Computed values

perovskite barium zirconium trisulfide by HSE06 hybrid DFT → theoretical band gap 1.82 eV; vs expt.: band gap = 1.73 eV (perovskite, direct, UV-Vis and photoluminescence)
pyrite-type PtSb2 [Pa-3] by HSE06 with spin-orbit coupling → excess of the least direct gap over the band gap by HSE06 with spin-orbit coupling 0.24 eV, narrowing of HSE06's band gap by spin-orbit coupling -0.05 eV
ZB gallium(III) arsenide by evGW0 → theoretical band gap 1.56 eV; vs expt.: band gap = 1.43 eV (sphalerite, at Γ)
rhombohedral SnSb₂Te₄ [R3̄m] by r2SCAN+rVV10 → energy of formation -0.18 eV/atom; vs expt.: formation enthalpy = -143.6 kJ/mol (298 K, EMF measurements)
orthorhombic NbSi [Cmcm] by DFT (PBEsol) → net moment 0.00 μB/atom
monoclinic Y₇Cu₁₆MnO₃₂ [C2] by r2SCAN+U → shear modulus 71 GPa, Young's modulus 186 GPa
orthorhombic Ba₁₅PdHf₁₆O₄₈ [Imm2] by DFT (PBEsol) → net moment 0.00 μB/atom
orthorhombic LaNiSn₂ [Cmcm] by r2SCAN meta-GGA → energy of formation -0.70 eV/atom